{"compound": "InTaSe2", "space_group": "P-6m2", "method": "DFT (r2SCAN)", "avg. Im ε_inter for λ from 800 to 2500 nm": 24}
{"compound": "CaCr2As2", "space_group": "I4/mmm", "method": "DFT (r2SCAN)", "avg. Im ε_inter for λ from 800 to 2500 nm": 16}
{"compound": "HfCuB", "space_group": "Cmcm", "method": "DFT (r2SCAN)", "avg. Im ε_inter for λ from 800 to 2500 nm": 13}
{"compound": "SrIrIn", "space_group": "C2/m", "method": "DFT (r2SCAN)", "avg. Im ε_inter for λ from 800 to 2500 nm": 20}
{"compound": "Ti4HgCdN2", "space_group": "P-6m2", "method": "DFT (r2SCAN)", "avg. Im ε_inter for λ from 800 to 2500 nm": 25}
{"compound": "Y2Ag5Al5", "space_group": "Pmmm", "method": "DFT (r2SCAN)", "avg. Im ε_inter for λ from 800 to 2500 nm": 19}
{"compound": "Ti2Rh3In2", "space_group": "R-3m", "method": "DFT (r2SCAN)", "avg. Im ε_inter for λ from 800 to 2500 nm": 26}
{"compound": "ZrTaAl2", "space_group": "Pnma", "method": "DFT (r2SCAN)", "avg. Im ε_inter for λ from 800 to 2500 nm": 35}